Calculated properties

| Crystal | Case | Functional | Remark | Result |
|---|---|---|---|---|
| [Ni(C₄H₄O₅)(H₂O)₅] species in an aqueous medium | octahedral, triplet, ligand bound by 1 carboxyl O, protonated at alcohol O; ligand, in any protonation state: L-malate | B3LYP-D4/C-PCM with no outer waters | - | highest harmonic vibrational frequency 3828 cm^-1 |
| bare wurtzite ZnO(10-10) | ligand transfer O* + TiF4 → O-TiF3* + F*, which hands F to a top Zn atom (originally bonded to 3 O), 1.34 nm² cell | r²SCAN+rVV10 | the saddle may be that of another motion | r(F-Zn) at the TS, bond formed 1.92 Å; r(Ti-O) at the TS, bond formed 1.95 Å; titanium-fluorine distance in the transition-state geometry, for the bond that breaks 3.44 Å; lower bound on ν‡, the imaginary frequency at the saddle point 40 cm^-1 |
| amorphous 4:2:3 indium-gallium-zinc oxide | O atom (bonded to 3 In and 1 Ga; 4.00 Å from the defect) at an O vacancy holding two H (charge +2; as one H on metal and a hydroxyl; the missing O was bonded to 3 In and 1 Zn; nearest metals In at 2.0 Å, Zn at 2.1 Å, In at 2.3 Å, In at 2.7 Å and Ga at 3.1 Å) | LAK on r²SCAN geometries | such values missed their lab check; a learned potential made the glass; the sign means little, as η is near 1 | ¹⁷O C_Q 2.19 MHz |
| amorphous InGaZnO4 (cooled at 270 K/ps) | O atom (bonded to 2 In and 1 Zn at 1.94 to 2.06 Å), defect-free, quenched sample 2 | DFT (r2SCAN) | such values missed their lab check; a learned potential made the glass | ¹⁷O C_Q 5.32 MHz; electric field gradient asymmetry parameter 0.68 |